First-principles data

gas-phase reaction Hf(CH3O)(MeCp)2(CH3) + SiH3OH → Hf(OSiH3)(CH3O)(MeCp)(CH3) + MeCpH, second reactant: a molecular model of a lone silanol, in its smallest model; surface modeled: silica; MeCpH: 1-methylcyclopentadiene
functional: r2SCAN-D4//ωB97X-D3(BJ)
remark: not checked against measurements
heat of reaction ΔH at 298 K: -29.4 kJ mol⁻¹

gas-phase oxygen transfer CoCp(CO) + N2O → CoOCp(CO) + N2
functional: PW6B95-D3(BJ)//ωB97X-D3(BJ)
remark: the same calculation in ωB97M-V missed its lab check on transition metals' reaction enthalpies; a species has a lower, rearranged form
heat of reaction ΔH at 298 K: -106.7 kJ mol⁻¹

gas-phase reaction Si(CH3)3(OCH(CH2N(CH3)2)(CH3)) → CH3N(CH3)CH2C(CH3)O + SiH(CH3)3
functional: r2SCAN+rVV10//PBE0-D3(BJ)
remark: not checked against measurements
ΔH_rxn at 298 K: 162.0 kJ mol⁻¹

gas-phase reaction MgCp2 + NH3 → MgCp(NH2) + CpH
functional: ωB97M-V//PBE0-D3(BJ)
remark: not checked against measurements
heat of reaction at 298 K (ΔH, negative if exothermic): 96.2 kJ mol⁻¹
ΔG_rxn at 298 K and 1 bar: 78 kJ mol⁻¹
ΔG_rxn at 500 K and 1 bar: 64 kJ mol⁻¹
ΔG_rxn at 700 K and 1 bar: 51 kJ mol⁻¹

gas-phase reaction SeH(NiPr2) → SeH(NHiPr) + propene
functional: CCSD(T)//PBE0-D3(BJ)
remark: not checked against measurements
heat of reaction at 298 K (ΔH, negative if exothermic): 66.3 kJ mol⁻¹

gas-phase reaction B(nPr)3 → BH(nPr)2 + propene
functional: r2SCAN-D4//PBE0-D3(BJ)
remark: not checked against measurements
heat of reaction at 298 K (ΔH, negative if exothermic): 125.0 kJ mol⁻¹

gas-phase reaction cod → cyclo[CCCH2CH2CHCHCH2CH2] + H2, cod: 1,5-cyclooctadiene
functional: RPBE//PBE0-D3(BJ)
remark: not checked against measurements
ΔH_rxn at 298 K: 181.1 kJ mol⁻¹

gas-phase reaction Si(CH3)3(OC(CH3)(CHC(CH3)(O))) → Si(CH2)(CH3)(OC(CH3)(CHC(CH3)(O))) + CH4
functional: r2SCAN-D4//PBE0-D3(BJ)
remark: not checked against measurements
ΔH_rxn at 298 K: 112.9 kJ mol⁻¹

vapor-phase ligand metathesis of MoO2Cl2 with SiH(CH3)3 giving MoH(O)2Cl and SiCl(CH3)3
functional: CCSD(T)//ωB97X-D3(BJ)
remark: not checked against measurements
heat of reaction ΔH at 298 K: 16.0 kJ mol⁻¹

the gas-phase oxidative addition Rh(CH2CHCH2)(CO)2 + HCl → RhH(CH2CHCH2)Cl(CO)2
functional: PBE0-D3(BJ)//ωB97X-D3(BJ)
remark: the same calculation in ωB97M-V missed its lab check on transition metals' reaction enthalpies; the path may end in a higher isomer of the product
heat of reaction ΔH at 298 K: -18.9 kJ mol⁻¹

gas-phase reaction SiBr3I → SiBr2I + Br
functional: r2SCAN-D4//PBE0-D3(BJ)
remark: not checked against measurements
ΔH_rxn at 298 K: 344.7 kJ mol⁻¹

the gas-phase ligand exchange MoO2I2 + SiH(CH3)3 → MoH(O)2I + SiI(CH3)3
functional: r2SCAN-D4//ωB97X-D3(BJ)
remark: not checked against measurements
heat of reaction ΔH at 298 K: 43.0 kJ mol⁻¹